{"compound": "monoclinic LiNi4O5", "space_group": "#12", "method": "r2SCAN meta-GGA", "shear modulus [GPa]": 97, "Young's modulus [GPa]": 248}
{"compound": "monoclinic Be3V2O8", "space_group": "#5", "method": "r2SCAN meta-GGA", "shear modulus [GPa]": 67, "Young's modulus [GPa]": 169}